crystal; system; theory; remark; result
Ge(001)-(2×1) slab with the remaining surface sites passivated by hydrogen; band of the Ge-Si stretch of SiH3 bonded to Ge (2 modes per cell) at the reacting site after the step Si2H6(g) → SiH3* + SiH3* (at the two atoms of one dimer (bare Ge and bare Ge)), 2.6 nm² cell; GGA-PBEsol; "not checked against measurements; the product may have lower forms; rough, from few k-points"; integrated IR absorption intensity per cell, summed over both in-plane polarisations 1.9 km/mol
Si(001)-(2×1) slab with the remaining surface sites passivated by hydrogen; band of the Sb-H stretch of SbH2 bonded to Ge (2 modes per cell) at the reacting site after the step SbH3(g) → SbH2* + H* (at the two atoms of one dimer (bare Ge and bare Ge)), 2.4 nm² cell; rev-vdW-DF2; "not checked against measurements; the product may have lower forms"; infrared band strength per cell for out-of-plane polarisation 10 km/mol